Calculated properties

PBEsol gives TiMn₂Sb (space group Fm3̄m, no. 225) a lowest q = 0 optical phonon frequency ν_opt (minus sign if imaginary) of 228.0 cm-1. PBEsol gives BaSr₈Ca₄ (space group I4/m, no. 87) a lowest q = 0 optical phonon frequency ν_opt (minus sign if imaginary) of 36.38 cm-1. SevenNet-0 (machine-learned potential) gives Ni₅Cu₆ (space group C2/m, no. 12) a lowest q = 0 optical phonon frequency ν_opt (minus sign if imaginary) of 112.8 cm-1. rVV10 gives HfMoSn₂Se₈ (space group C2/m, no. 12) (remark: not the ground state) a lowest q = 0 optical phonon frequency ν_opt (minus sign if imaginary) of -65.72 cm-1. PBEsol predicts that SrAuAg (space group Pnma, no. 62) has a lowest q = 0 optical phonon frequency ν_opt (minus sign if imaginary) of 33.11 cm-1. PET-MAD-S 1.6 (machine-learned potential) gives YPdBC (space group P4/nmm, no. 129) a lowest q = 0 optical phonon frequency ν_opt (minus sign if imaginary) of 97.35 cm-1. PBEsol predicts that SrAuP (space group P6̄m2, no. 187) has a lowest q = 0 optical phonon frequency ν_opt (minus sign if imaginary) of 95.34 cm-1. PET-MAD-S 1.6 (machine-learned potential) predicts that Hf₂GaN (space group R3m, no. 160) has a lowest q = 0 optical phonon frequency ν_opt (minus sign if imaginary) of 99.34 cm-1. PBEsol gives LaPdNiSb₂ (space group P4/nmm, no. 129) a lowest q = 0 optical phonon frequency ν_opt (minus sign if imaginary) of 25.38 cm-1. SevenNet-l3i5 (machine-learned potential) predicts that Hf₂ZrO (space group Pnna, no. 52) has a lowest q = 0 optical phonon frequency ν_opt (minus sign if imaginary) of 46.63 cm-1. r²SCAN predicts that Co3Ag (space group P-6m2) has a lowest q = 0 optical phonon frequency ν_opt (minus sign if imaginary) of 63.73 cm-1. PBEsol predicts that ScAgGa (space group Immm, no. 71) has a lowest q = 0 optical phonon frequency ν_opt (minus sign if imaginary) of 20.65 cm-1. PBEsol predicts that YTlSSe (space group P6₃mc, no. 186) has a lowest q = 0 optical phonon frequency ν_opt (minus sign if imaginary) of 33.66 cm-1. PBEsol gives LaCr₂P₂ (space group I4/mmm, no. 139) a lowest q = 0 optical phonon frequency ν_opt (minus sign if imaginary) of 128.4 cm-1. PET-OMAD-S (machine-learned potential) predicts that RbGaSbH (space group P3m1) has a lowest q = 0 optical phonon frequency ν_opt (minus sign if imaginary) of 70.52 cm-1. PBEsol gives V₂CoPd (space group P4/mmm, no. 123) a lowest q = 0 optical phonon frequency ν_opt (minus sign if imaginary) of 116.7 cm-1. PET-MAD-S 1.6 (machine-learned potential) gives ZrPd₂Cu (space group I4/mmm, no. 139) a lowest q = 0 optical phonon frequency ν_opt (minus sign if imaginary) of 132.4 cm-1. MACE-MPA-0 (machine-learned potential) predicts that Ni₃Sn₂Sb₂ (space group Cm, no. 8) has a lowest q = 0 optical phonon frequency ν_opt (minus sign if imaginary) of 88.31 cm-1. PBEsol gives Y2NiP (space group Amm2) a lowest q = 0 optical phonon frequency ν_opt (minus sign if imaginary) of 125.5 cm-1. SevenNet-l3i5 (machine-learned potential) gives Sc₃Ta₂NbC₆ (space group C2/m, no. 12) a lowest q = 0 optical phonon frequency ν_opt (minus sign if imaginary) of 103.6 cm-1. PET-OMat-S (machine-learned potential) gives Ga₂SiSe (space group I4̄2d, no. 122) a lowest q = 0 optical phonon frequency ν_opt (minus sign if imaginary) of 76.56 cm-1. PBEsol gives BaCuBSe₃ (space group C2/m, no. 12) a lowest q = 0 optical phonon frequency ν_opt (minus sign if imaginary) of -39.35 cm-1. PBEsol gives YScFe₂CGe₂ (space group Cm, no. 8) a lowest q = 0 optical phonon frequency ν_opt (minus sign if imaginary) of 125.8 cm-1. r²SCAN gives Co2AlSi (space group Fm-3m) a lowest q = 0 optical phonon frequency ν_opt (minus sign if imaginary) of 253.3 cm-1.